Calculated properties

Calculations on In3Ga4AsSb6 (P1) with r²SCAN+rVV10 yield a calculated HOMO-LUMO gap of 0.033 eV. With hybrid DFT (HSE06), we obtain for BaPt2InSn (P-1) a density of states within about 0.4 eV of the Fermi energy of 0.462 states/eV per atom. Calculations on the point defect Sc_Ca in CaB2S4 (Cccm) (1 out of 6) with hybrid DFT (HSE06) yield a calculated largest spacing between adjacent energy levels near the Fermi level of 1.995 eV, a calculated HOMO-LUMO gap of 1.148 eV, a total spin magnetic moment of the cell of 1 μ_B and a maximum local spin moment of 0.700 μ_B. Calculations on the Pt5PdCu6 (001) surface (P2/m) (19.5 Å slab) with DFT (r2SCAN) yield a density of states within about 0.2 eV of the Fermi energy of 0.837 states/eV per atom. Calculations on K2SrZn2Se4 (C2/m) with DFT-PBEsol yield a V/N of 27.4 Å^3/atom. With DFT (r2SCAN), we obtain for W substituting for La in La2Cu2O5 (Pbam) (1 in 8) (remark: doubtful) a substitutional energy of 3.94 eV. With optB88-vdW, we obtain for Pd substituting for Pt in orthorhombic PtSi (Pnma) (6.25% Pd) a density of states within about 0.4 eV of the Fermi energy of 0.239 states/eV per atom. Calculations on Cd substituting for Ag in AgAlO2 (Pna21) (1 in 8) with DFT-PBEsol yield a substitutional energy of -0.98 eV. With DFT-PBEsol, we obtain for the point defect C_B in BaScB2O6 (R-3) (1 out of 8) a density of states within about 0.4 eV of the Fermi energy of 0.420 states/eV per atom. With DFT (r2SCAN), we obtain for SrPtSn3 (Fmm2) a density of states within about 0.4 eV of the Fermi energy of 0.339 states/eV per atom, a Hill-averaged shear modulus GH of 20.23 GPa, a Young's modulus E in the Hill approximation of 55.37 GPa, a Voigt-Reuss-Hill Poisson ratio ν_VRH of 0.368, a speed of sound (longitudinal, polycrystalline) of 3.470 km s⁻¹ and a polycrystalline shear wave velocity of 1.583 km s⁻¹. With DFT-PBEsol, we obtain for the point defect Ni_Sc in wolframite-type scandium tantalate (P2/c) (1 out of 8) a calculated largest spacing between adjacent energy levels near the Fermi level of 2.013 eV and a calculated HOMO-LUMO gap of 0.453 eV. With DFT (r2SCAN), we obtain for the point defect Ag_Cu in Au2CuAlTe4 (I-42m) (1 out of 4) a substitutional energy of 0.23 eV.